DFT results

[optB88-vdW] BaCa2F6 (Immm): mean electron effective mass = 0.52 m_e